Computed values

Formula; Theory; Electronic density of states near the Fermi level (within about 0.2 eV) [states/eV per atom]; Fermi-surface average of vF [10⁵ m/s]
niggliite (PtSn); optB88-vdW; 0.411; 8.924